Computed values

- La2Au (space group Pnma), Cu_Au, 1 in 8: DFT (r2SCAN) substitutional energy 1.58 eV
- Mo4Cr3 (space group I4/mmm), Fe substituting for Cr (8-fold site), 1 in 15: DFT (r2SCAN) substitutional energy 0.27 eV
- Ta2GaC MAX phase (space group P63/mmc), Mo_Ta, 1 in 16: r²SCAN+rVV10 substitutional energy 0.93 eV
- MnFeCo2Ni4 (space group P4/mmm), Al substituting for Co (next to 4 Mn and 8 Ni), 1 in 8: DFT-PBEsol substitutional energy -1.37 eV
- In6Ga2PtO8 (space group Fm-3m), Co_In, 1 in 12: hybrid DFT (HSE06) (remark: doubtful: it includes the strain energy of another functional's geometry) substitutional energy 1.20 eV
- InGa2P3 (space group Pm), Te substituting for P (site 6 of 6), 1 in 12: MACE-MPA-0 (machine-learned potential) substitutional energy 0.33 eV
- Cd3SnSe4 (space group I-42m), In_Sn, 1 in 4: DFT (r2SCAN) substitutional energy -0.53 eV
- La2Pd3AuSb4 (space group C222), As_Sb (site 2 of 3), 1 in 12: DFT (r2SCAN) substitutional energy -0.16 eV